Calculations on a Ti_Ba center (8-fold site) in Ba₃SiO₅ (space group I4/mcm, #140) (1-in-12 replacement) with HISS yield a calculated largest Eg near the Fermi energy of 3.181 eV and a calculated ε(lowest unoccupied) − ε(highest occupied) of 1.972 eV.
With evGW0@PBEsol, we obtain for Ga₂B₃N₅ (space group Cm, #8) a calculated largest Eg near the Fermi energy of 4.136 eV and a calculated ε(lowest unoccupied) − ε(highest occupied) of 4.136 eV.
Experimentally, Mg2GeO4 (spinel, Fd-3m) has an optical gap of 5.1 eV (film, spectroscopic ellipsometry). Calculations on a B_Ge center in spinel Mg₂GeO₄ (1-in-8 replacement) with HSE06 (remark: doubtful: the cells may be in different spin or electronic states, so their differences needn't come from the stated change) yield a calculated largest Eg near the Fermi energy of 3.889 eV and a calculated ε(lowest unoccupied) − ε(highest occupied) of 0.723 eV.
With HSE06, we obtain for In₇TiAs₅Sb₃ (space group Cm, #8) (two dopants in close proximity) a calculated largest Eg near the Fermi energy of 0.236 eV, a calculated ε(lowest unoccupied) − ε(highest occupied) of 0.236 eV, a net spin magnetic moment per cell of 2 Bohr magnetons and a largest atomic spin magnetic moment of 0.945 Bohr magnetons.
As measured, undoped In2O3 (corundum type, R-3c) has a band gap of 3.0 eV (approximate). With PBEsol, we obtain for a Bi_In center in rhombohedral In₂O₃ (1-in-16 replacement) a calculated largest Eg near the Fermi energy of 0.940 eV and a calculated ε(lowest unoccupied) − ε(highest occupied) of 0.940 eV.
With PBEsol+U, we obtain for a neutral V_O center (next to 2 Ge and 1 Hf) in TiHf₂GeO₈ (space group P2/m, #10) (24 atoms per supercell) a calculated largest Eg near the Fermi energy of 0.884 eV and a calculated ε(lowest unoccupied) − ε(highest occupied) of 0.524 eV.
Calculations on a neutral As_Ge center in AgGeAsO₅ (space group C2/c, #15) (32 atoms per supercell) with HSE06 (remark: doubtful) yield a calculated largest Eg near the Fermi energy of 1.387 eV.
Calculations on a Sb_B center in AgBC₄N₄ (space group P4̄3m, #215) (1-in-4 replacement) with PBE0 yield a calculated largest Eg near the Fermi energy of 5.269 eV and a calculated ε(lowest unoccupied) − ε(highest occupied) of 5.269 eV.